Computed values

rVV10 run on Br6 Cu2 Mo1 (space group No. 148), +2.4% biaxial strain in (0001), no Poisson relaxation finished: frequency of the lowest Γ-point optical mode (negative values denote imaginary frequencies) = 42.97 cm^-1
r²SCAN run on Ag1 Ga1 Ni2 (space group No. 139) finished: frequency of the lowest Γ-point optical mode (negative values denote imaginary frequencies) = 142.9 cm^-1
r²SCAN run on P1 Pt1 Sr2 (space group No. 38) finished: crystallographic density Dx = 6.318 g cm⁻³, nearest-neighbor distance averaged over all atoms = 2.741 Å, lattice constant a = 4.412 Å, unit-cell parameter b = 4.574 Å, lattice constant c = 10.45 Å, mean bond length between the Sr site and its 13 nearest neighbours = 3.507 Å
r²SCAN run on Hg4 S1 Se1 Te2 (space group No. 121), uniaxial [110] strain of -1.2% (remark: without LO-TO splitting) finished: top zone-centre optical mode = 231 cm^-1
TM run on antiperovskite Mg3NAs (space group No. 221) finished: atomic volume = 15 Å^3/atom
MACE-MPA-0 (machine-learned potential) run on L10 VIr (space group No. 123), +1% biaxial strain in (100), no Poisson relaxation finished: frequency of the lowest Γ-point optical mode (negative values denote imaginary frequencies) = 86.53 cm^-1
revM11 run on Mo2 S3 Se1 (space group No. 156) finished: calculated smallest valence-to-conduction band gap at the same k-point = 5.631 eV
r2SCAN+SOC run on Ru1 Sn1 (space group No. 221) finished: atomic volume = 17 Å^3/atom
PBEsol run on O6 Pb1 Sc2 Zr1 (space group No. 146) finished: bulk elastic modulus = 151 GPa
LAK run on Cu3Ag3Al2 (space group P-62m) finished: near-Fermi-level density of states (DOS, window half-width ≈ 0.2 eV) = 0.216 states/eV per atom
PBEsol run on Ag1 C2 Cu1 V4 (space group No. 187) finished: formation energy = -0.3 eV per atom
SevenNet-l3i5 (machine-learned potential) run on B2 Ca1 Co3 (space group No. 191) finished: atomic volume = 11 Å^3/atom
SevenNet-0 (machine-learned potential) run on Ag2 Ca1 Ge1 S4 (space group No. 23), +1.5% uniaxial deformation along [100], cell otherwise fixed (remark: without LO-TO splitting) finished: top zone-centre optical mode = 348 cm^-1
PBEsol run on FrNa2AsS4 (space group I-42m), +0.75% biaxial strain in the (100) plane (remark: without LO-TO splitting) finished: top zone-centre optical mode = 396 cm^-1
PBEsol run on Al2 Ba1 Si2 (space group No. 139) finished: near-Fermi-level density of states (DOS, window half-width ≈ 0.2 eV) = 0.236 states/eV per atom, orientationally averaged unscreened plasma frequency = 4.320 eV, in-plane Drude plasma frequency = 4.234 eV, Drude plasma frequency for light polarized along c = 4.487 eV, direction-averaged ρλ = 21.95 10⁻¹⁶ Ω m², ρ0λ within the basal plane = 23.30 10⁻¹⁶ Ω m²
PET-OMat-S (machine-learned potential) run on Ga1 P1 Sc2 (space group No. 63) finished: Hill-averaged shear modulus GH = 42.01 GPa, E_Hill = 107.8 GPa, Voigt-Reuss-Hill Poisson ratio ν_VRH = 0.282, aggregate compressional wave velocity VP = 5.853 km s⁻¹, transverse elastic wave velocity in the polycrystal = 3.223 km s⁻¹, θD^el = 396.9 K
r2SCAN+D3(BJ) run on As2 Bi1 Sb1 (space group No. 160), uniaxial [1-100] strain of -0.5% finished: frequency of the lowest Γ-point optical mode (negative values denote imaginary frequencies) = 45.62 cm^-1
r²SCAN run on LaBiGa2O6 (space group Imm2) finished: ε(0) = 72
PBEsol run on Ag1 La2 Y1 (space group No. 99), keeping the MgLa2Y lattice finished: near-Fermi-level density of states (DOS, window half-width ≈ 0.2 eV) = 1.434 states/eV per atom, mean Fermi velocity ⟨vF⟩ = 2.804 10⁵ m/s, orientationally averaged unscreened plasma frequency = 3.862 eV, in-plane Drude plasma frequency = 4.086 eV, Drude plasma frequency for light polarized along c = 3.372 eV, direction-averaged ρλ = 11.37 10⁻¹⁶ Ω m²
PBEsol run on C3 Ca3 Se1 (space group No. 187), uniaxial [0001] strain of -1.5% finished: atomic volume = 18 Å^3/atom
r²SCAN run on Ag1 Ca2 In1 Se4 (space group No. 121) finished: frequency of the lowest Γ-point optical mode (negative values denote imaginary frequencies) = 37.43 cm^-1
PBEsol run on F6 Sn1 Zr1 (space group No. 225) finished: bulk elastic modulus = 55 GPa
LDA run on Ba3 S6 Y2 (space group No. 139) finished: atomic volume = 28 Å^3/atom
HSE06 run on Al1 Na1 S2 (space group No. 122) finished: calculated band gap Eg = 4.8 eV